harmonic transition-state theory on r²SCAN+rVV10//rev-vdW-DF2 gives the decomposition of chemisorbed or physisorbed HCO to surface-bound CH and O on N/Ti-terminated TiN(100) (remark: the same calculation in rev-vdW-DF2 missed its lab check on barriers) a log10 of the forward rate constant in s⁻¹ (200 °C) of 5.4, a log10 of the forward rate constant in s⁻¹ (300 °C) of 6.6, a log10 of the forward rate constant in s⁻¹ (400 °C) of 7.6 and a log10 of the backward rate constant in s⁻¹ (300 °C, per site at unit coverages) of 3.5.
r²SCAN gives the bcc Mo(110)/Mo(110) interface with 7.1 × 10¹⁴ Cl atoms/cm² between the two sides (listed from the bottom up, close-packed rows parallel) (remark: an idealized interface) a mean Bader charge of the interlayer's Cl atoms of -0.74 e and a shortest Cl-Mo distance of 2.40 Å.
r²SCAN+rVV10 predicts that the reaction O(surface) + F2(g) → 2 F(surface) + 1/2 O2(g) on fluorine-modified α-quartz SiO₂(0001), obtained from the bare siloxane-terminated surface by replacing 7.0 O/nm² with 2 F apiece (1.44 nm² cell) (remark: not checked against measurements; a rebuilt layer, which a real surface needn't reach) has a mean reaction energy (from zero up to this coverage) of -4.55 eV.
HSE06 on r²SCAN+rVV10 geometries predicts that tetragonal (P42/nmc) Hf0.5Zr0.5O2 with Y on 6.25% of the cation sites, Ge on 3.12% of the cation sites and compensating vacancies on 1.56% of the O sites (stress-free, one quasi-random Zr15Hf14Y2GeO63 cell) (remark: not checked against measurements) has a highest filled level relative to the polar Pca21 phase's (aligned at the anions) of -0.16 eV and a lowest empty level relative to the polar Pca21 phase's (aligned at the anions) of 0.46 eV.
PBEsol on rescaled r²SCAN geometries predicts that a free-standing 0.66 nm thick (111) film of Rh (space group Fm3̄m, No. 225) (3 atomic layers, with 8 N atoms/nm² adsorbed in an ordered layer on the top face) (remark: not checked against measurements) has an adsorption energy per N atom (against ½ N2, negative if bound, without zero-point energy) of -0.15 eV.
r²SCAN+rVV10 gives HfCl4 adsorbed on a full inhibitor layer of butylphosphonic acid (bound by BuPO3H2 + OH* → PC4H10O3* + H2O; 3.4 per nm²), less one molecule per cell, on a-TiO₂ with an OH site density of 4.1 sites/nm² (1.46 nm² cell) (remark: a better pose may have been missed; one patch of a glass that a learned potential made; the reference layer relaxed to a lower form) a shortest distance from the molecule's Cl to an inhibitor's H of 2.14 Å, a shortest distance from the molecule's Hf to an inhibitor's O of 2.10 Å, a height of the precursor's Hf above the undisturbed layer's top heavy atom of 1.6 Å and a net Bader charge of the adsorbed molecule of -0.06 e.
transition-state theory on ωB97M-V//r²SCAN+rVV10 predicts that (cyclopentadienyl)tris(dimethylamido)hafnium adsorbed on a full inhibitor layer of iodoethane (bound by EtI → C2H5* + I*; 1.7 per nm²), less one molecule per cell, on a-HfO₂ with an OH site density of 6.7 sites/nm² (1.19 nm² cell, gas at 10 Pa) (remark: not checked against measurements; one patch of a glass that a learned potential made; with estimated vibrations) has a log10 of the equilibrium fractional coverage by the intact molecule, ignoring reactions (250 °C) of -1.5.
HSE06 gives Pd on Si's site in GeSi3 (space group P-4m2) (an ordered alloy, on the 1c site with 4 Si neighbours at a mean 2.36 Å) (remark: less sure for a partly filled d or f shell; this method missed its lab check) a transition level above valence band (+1/0) of 0.21 eV, a transition level below conduction band (+1/0) of 0.72 eV, a transition level above valence band (0/-1) of 0.66 eV and a transition level below conduction band (0/-1) of 0.26 eV.